DFT results

Si vacancy with 2 N in place of 2 C beside it near the interface of nitrided SiO2 on the polar faces of 4H-SiC, 3.2 Å inside 4H-SiC at interface 1 with nitrided SiO2 (Si face, (0001)); DFT-HSE06 (remark: one site in one model; a broken-symmetry spin state); net spin moment (charge state 0) 0.00 μB; largest Hirshfeld spin of one atom, on C (charge state 0) -0.60 μB